Computed values

Calculations on Ca<sub>5</sub>Ge<sub>2</sub>As (I4/mcm, No. 140) with r²SCAN yield a η<sub>Q</sub>(Ge) of 0.30 and a η<sub>Q</sub>(As) of 0.17. Calculations on AuAgLa<sub>6</sub> (I4/mmm, No. 139) with r²SCAN yield a η<sub>Q</sub>(Ag) of 0.00. Calculations on ZnPt<sub>3</sub>Pd (P2<sub>1</sub>/m, No. 11) with r²SCAN yield a η<sub>Q</sub>(Pd) of 0.24. With r²SCAN, we obtain for SnZn<sub>2</sub>Ir<sub>2</sub>RhY<sub>3</sub> (Amm2, No. 38) a η<sub>Q</sub>(Rh) of 0.07, a V<sub>zz</sub> at the Ir nucleus of 27.1 ×10²¹ V/m², a η<sub>Q</sub>(Ir) of 0.37, a magnitude of C<sub>Q</sub>(Ir) of 535 MHz and a highest nuclear quadrupole resonance frequency of iridium of 273 MHz. With r²SCAN, we obtain for Zr3AuAl3Si2 (P-62m) a η<sub>Q</sub>(Zr) of 0.11, a V<sub>zz</sub> at the Au nucleus of -2.74 ×10²¹ V/m² and a η<sub>Q</sub>(Au) of 0.00. With r²SCAN, we obtain for IrNi<sub>2</sub>Fe<sub>2</sub> (C2/m, No. 12) a η<sub>Q</sub>(Fe) of 0.24. Calculations on YHfAu6 (Pmm2) with r²SCAN yield a η<sub>Q</sub>(Hf) of 0.53. With r²SCAN, we obtain for Co2Rh2Ir3 (C2/m) a η<sub>Q</sub>(Co) of 0.56.